DFT results

- hexagonal Ba₃SrTa₂O₉ (P6₃/m, no. 176): r2SCAN Sr-site V_zz -4.63 ×10²¹ V/m², electric field gradient asymmetry η at the strontium nucleus 0.00, Sr NQCC (absolute value) 34.2 MHz, highest Sr NQR frequency 5.70 MHz, Ta-site V_zz 14.4 ×10²¹ V/m², electric field gradient asymmetry η at the tantalum nucleus 0.00
- orthorhombic LaRhSi (Pnma, no. 62): r2SCAN La-site V_zz -12.2 ×10²¹ V/m², electric field gradient asymmetry η at the lanthanum nucleus 0.52, La NQCC (absolute value) 60.6 MHz, highest La NQR frequency 12.6 MHz, Rh-site V_zz -4.18 ×10²¹ V/m², electric field gradient asymmetry η at the rhodium nucleus 0.90
- rhombohedral Sc₂MgHf (R3m, no. 160): r2SCAN Mg-site V_zz -1.43 ×10²¹ V/m², electric field gradient asymmetry η at the magnesium nucleus 0.00, Mg NQCC (absolute value) 6.88 MHz, highest Mg NQR frequency 2.06 MHz, Hf-site V_zz 14.4 ×10²¹ V/m², electric field gradient asymmetry η at the hafnium nucleus 0.00
- CsRb2Tl3F6 (C2/m): r2SCAN Cs-site V_zz -6.56 ×10²¹ V/m², electric field gradient asymmetry η at the cesium nucleus 0.77, Cs NQCC (absolute value) 0.544 MHz, highest Cs NQR frequency 0.109 MHz, Rb-site V_zz -3.21 ×10²¹ V/m², electric field gradient asymmetry η at the rubidium nucleus 0.12
- tetragonal CuCoCrO₄ (P4₁22, no. 91): r2SCAN+U Cu-site V_zz -1.73 ×10²¹ V/m², electric field gradient asymmetry η at the copper nucleus 0.57, Cu NQCC (absolute value) 9.22 MHz, highest Cu NQR frequency 4.85 MHz, Co-site V_zz 0.52 ×10²¹ V/m², electric field gradient asymmetry η at the cobalt nucleus 0.90
- triclinic C₁₄H₁₀N₂O₆V (P1̄, no. 2): r2SCAN+rVV10 V-site V_zz -1.42 ×10²¹ V/m², electric field gradient asymmetry η at the vanadium nucleus 0.40, V NQCC (absolute value) 1.79 MHz, highest V NQR frequency 0.377 MHz
- Hf5NiSb3 (P63/mcm): r2SCAN Ni-site V_zz 4.98 ×10²¹ V/m², electric field gradient asymmetry η at the nickel nucleus 0.00, Ni NQCC (absolute value) 19.5 MHz, highest Ni NQR frequency 9.75 MHz, Sb-site V_zz -4.07 ×10²¹ V/m², electric field gradient asymmetry η at the antimony nucleus 0.83
- orthorhombic EuPtSn (Pnma, no. 62): r2SCAN Eu-site V_zz 6.24 ×10²¹ V/m², electric field gradient asymmetry η at the europium nucleus 0.27, Eu NQCC (absolute value) 136 MHz, highest Eu NQR frequency 40.3 MHz, Sn-site V_zz 10.1 ×10²¹ V/m², electric field gradient asymmetry η at the tin nucleus 0.42